When Ni₂PtSi in I4/mcm, No. 140 is calculated with r2SCAN+rVV10, the work of adhesion to Cu(111) (r2SCAN+rVV10) is 3.77 J m-2, the interfacial energy γ with the copper (111) surface calculated using r2SCAN+rVV10 is 0.31 J m-2 and the wetting ratio with the copper (111) surface calculated using r2SCAN with the rVV10 van der Waals correction is 1.011.

We ran r2SCAN+rVV10 on USc₅C₅ in C2/m, No. 12 and found that its work of adhesion to Cu(111) (r2SCAN+rVV10) is 2.44 J m-2 and its wetting ratio with the copper (111) surface calculated using r2SCAN with the rVV10 van der Waals correction is 0.656.